crystal & space group & theory & shear modulus [GPa] & Young's modulus [GPa] \\
\hline
Ge4Ni4Sr3 & Immm, no. 71 & r²SCAN & 38 & 98 \\